Computed values

formula	space group	system	theory	energy given off on taking up solid Ag [eV per Ag atom]	mass that the first step takes up as Ag [%]	energy given off on taking up solid Cu [eV per Cu atom]	mass that the first step takes up as Cu [%]	energy given off on taking up solid Ir [eV per Ir atom]	mass that the first step takes up as Ir [%]
Sr2PtGe	Amm2	species: Ag Cu Ir Ni Pd Rh Zn	r2SCAN+rVV10	0.21	8.1	0.00	3.6	0.42	34.7